DFT results

crystal	space group	experimental value	theory	result
calcium gold lead arsenide (Ca3Au3PbAs2)	P-62m	-	PBEsol, fully quasi-harmonic	mean linear thermal expansion at 300 K in the full quasi-harmonic approximation by PBEsol 21.5 10⁻⁶/K
Nb2BN	Cmcm	-	PBEsol, fully quasi-harmonic	mean linear thermal expansion at 300 K in the full quasi-harmonic approximation by PBEsol 6.0 10⁻⁶/K
gadolinium rhodium boride (GdRh3B2)	P6/mmm	-	DFT-PBEsol	mean linear thermal expansion at 300 K in the full quasi-harmonic approximation by PBEsol 10.4 10⁻⁶/K; share of the positive part of the expansion at 300 K that modes with a negative Grüneisen parameter cancel, by PBEsol 0.0 %
barium silicide (BaSi8)	P-3m1	-	DFT-PBEsol	mean linear thermal expansion at 300 K in the full quasi-harmonic approximation by PBEsol 5.9 10⁻⁶/K; share of the other modes' expansion at 300 K that stiffening modes cancel, by PBEsol 7 %
holmium ruthenium phosphide (HoRu2P2)	I4/mmm	-	PBEsol, fully quasi-harmonic	mean linear thermal expansion at 300 K in the full quasi-harmonic approximation by PBEsol 8.5 10⁻⁶/K
Ga2Al4Si5P5	R3m	-	DFT-PBEsol	mean linear thermal expansion at 300 K in the full quasi-harmonic approximation by PBEsol 2.2 10⁻⁶/K; share of the other modes' expansion at 300 K that stiffening modes cancel, by PBEsol 57 %
Ni2Ga3	P-3m1	-	DFT-PBEsol	mean linear thermal expansion at 300 K in the full quasi-harmonic approximation by PBEsol 14.0 10⁻⁶/K; share of the other modes' expansion at 300 K that stiffening modes cancel, by PBEsol 0.0 %; product of the bulk modulus at 0 K and the squared mean linear expansion at 300 K by PBEsol 23.4 J/(m³ K²)
ordered Hf0.5Ti0.5Pt3	P4/mmm	-	DFT-PBEsol	mean linear thermal expansion at 300 K in the full quasi-harmonic approximation by PBEsol 8.8 10⁻⁶/K; share of the other modes' expansion at 300 K that stiffening modes cancel, by PBEsol 0.0 %; mismatch with 8 × 10⁻⁶/K of the mean linear thermal expansion from 300 to 1000 K by PBEsol 0.6 10⁻⁶/K
intermetallic LaRu6Pd2Ga8	I4/mmm	-	DFT-PBEsol	mean linear thermal expansion at 300 K in the full quasi-harmonic approximation by PBEsol 11.3 10⁻⁶/K; share of the other modes' expansion at 300 K that stiffening modes cancel, by PBEsol 0.0 %
intermetallic YIn2	Imma	-	DFT-PBEsol	mean linear thermal expansion at 300 K in the full quasi-harmonic approximation by PBEsol 16.6 10⁻⁶/K; share of the positive part of the expansion at 300 K that modes with a negative Grüneisen parameter cancel, by PBEsol 0.0 %
Th3P4-type La3Te4	-	-	DFT-PBEsol	mean linear thermal expansion at 300 K in the full quasi-harmonic approximation by PBEsol 16.7 10⁻⁶/K; share of the other modes' expansion at 300 K that stiffening modes cancel, by PBEsol 0.0 %
YB2C	Pmma	-	PBEsol, fully quasi-harmonic	mean linear thermal expansion at 300 K in the full quasi-harmonic approximation by PBEsol 7.3 10⁻⁶/K
sodium hafnium zirconium nitride (NaHfZr2N4)	Cmmm	-	DFT-PBEsol	mean linear thermal expansion at 300 K in the full quasi-harmonic approximation by PBEsol 8.9 10⁻⁶/K; share of the other modes' expansion at 300 K that stiffening modes cancel, by PBEsol 0.0 %
intermetallic MoZn9	R-3m	-	DFT-PBEsol	mean linear thermal expansion at 300 K in the full quasi-harmonic approximation by PBEsol 19.8 10⁻⁶/K; share of the other modes' expansion at 300 K that stiffening modes cancel, by PBEsol 0.0 %
iron nickel boride (Fe3Ni2B4)	Immm	-	DFT-PBEsol	mean linear thermal expansion at 300 K in the full quasi-harmonic approximation by PBEsol 7.3 10⁻⁶/K; share of the other modes' expansion at 300 K that stiffening modes cancel, by PBEsol 2 %
lithium tungsten oxide (LiW2O6)	Immm	-	DFT-PBEsol	mean linear thermal expansion at 300 K in the full quasi-harmonic approximation by PBEsol 14.6 10⁻⁶/K; share of the other modes' expansion at 300 K that stiffening modes cancel, by PBEsol 0.0 %; thermal pressure coefficient from 300 to 1000 K by PBEsol 4.93 MPa/K
SrPd2Si2	I4/mmm	-	PBEsol, fully quasi-harmonic	mean linear thermal expansion at 300 K in the full quasi-harmonic approximation by PBEsol 14.6 10⁻⁶/K
calcium palladium arsenide (CaPd2As2)	I4/mmm	-	PBEsol, fully quasi-harmonic	mean linear thermal expansion at 300 K in the full quasi-harmonic approximation by PBEsol 18.8 10⁻⁶/K
lanthanum ruthenium silicide (LaRuSi3)	I4mm	-	DFT-PBEsol	mean linear thermal expansion at 300 K in the full quasi-harmonic approximation by PBEsol 8.9 10⁻⁶/K; share of the other modes' expansion at 300 K that stiffening modes cancel, by PBEsol 0.0 %
intermetallic Tb2CdTl3	P3m1	-	DFT-PBEsol	mean linear thermal expansion at 300 K in the full quasi-harmonic approximation by PBEsol 21.2 10⁻⁶/K; share of the positive part of the expansion at 300 K that modes with a negative Grüneisen parameter cancel, by PBEsol 0.0 %
Zr5Bi3P	P63/mcm	-	DFT-PBEsol	mean linear thermal expansion at 300 K in the full quasi-harmonic approximation by PBEsol 10.9 10⁻⁶/K; share of the other modes' expansion at 300 K that stiffening modes cancel, by PBEsol 0.0 %
scandium hafnium aluminum carbide (ScHfAl3C4)	P63mc	-	DFT-PBEsol	mean linear thermal expansion at 300 K in the full quasi-harmonic approximation by PBEsol 7.0 10⁻⁶/K; share of the other modes' expansion at 300 K that stiffening modes cancel, by PBEsol 0.0 %
intermetallic Dy2Tl5In	P4/mmm	-	DFT-PBEsol	mean linear thermal expansion at 300 K in the full quasi-harmonic approximation by PBEsol 23.1 10⁻⁶/K; share of the other modes' expansion at 300 K that stiffening modes cancel, by PBEsol 0.0 %; mismatch with 21 × 10⁻⁶/K of the mean linear thermal expansion at 300 K by PBEsol 1.0 10⁻⁶/K
intermetallic DyTl	Pm-3m	-	DFT-PBEsol	mean linear thermal expansion at 300 K in the full quasi-harmonic approximation by PBEsol 19.0 10⁻⁶/K; adiabatic warming under pressure at 300 K by PBEsol 9.3 K/GPa
intermetallic La6LuGa	Fm-3m	-	DFT-PBEsol	mean linear thermal expansion at 300 K in the full quasi-harmonic approximation by PBEsol 16.6 10⁻⁶/K; share of the other modes' expansion at 300 K that stiffening modes cancel, by PBEsol 1 %
Sc2Mo3GaSi3	P-1	-	DFT-PBEsol	mean linear thermal expansion at 300 K in the full quasi-harmonic approximation by PBEsol 7.4 10⁻⁶/K; share of the other modes' expansion at 300 K that stiffening modes cancel, by PBEsol 0.0 %
TiP-type ZrAs	P63/mmc	-	PBEsol, fully quasi-harmonic	mean linear thermal expansion at 300 K in the full quasi-harmonic approximation by PBEsol 8.3 10⁻⁶/K
MnP-type nickel monosilicide	-	NiSi (Pnma): linear thermal expansion coefficient = 12 10⁻⁶/K (approximate average for polycrystalline thin film)	PBEsol, fully quasi-harmonic	mean linear thermal expansion at 300 K in the full quasi-harmonic approximation by PBEsol 9.7 10⁻⁶/K
niobium diboride	P63/mmc	NbB2 (P6/mmm): linear thermal expansion coefficient = 8 10⁻⁶/K	PBEsol, fully quasi-harmonic	mean linear thermal expansion at 300 K in the full quasi-harmonic approximation by PBEsol 6.1 10⁻⁶/K
nickel beryllium boride (Ni4BeB4)	C2/m	-	DFT-PBEsol	mean linear thermal expansion at 300 K in the full quasi-harmonic approximation by PBEsol 9.7 10⁻⁶/K; share of the positive part of the expansion at 300 K that modes with a negative Grüneisen parameter cancel, by PBEsol 0.0 %
Nb5Ga4	P63/mcm	-	DFT-PBEsol	mean linear thermal expansion at 300 K in the full quasi-harmonic approximation by PBEsol 7.8 10⁻⁶/K; share of the other modes' expansion at 300 K that stiffening modes cancel, by PBEsol 0.0 %
Zr3Nb2Ge3B	P63/mcm	-	DFT-PBEsol	mean linear thermal expansion at 300 K in the full quasi-harmonic approximation by PBEsol 7.1 10⁻⁶/K; share of the other modes' expansion at 300 K that stiffening modes cancel, by PBEsol 0.0 %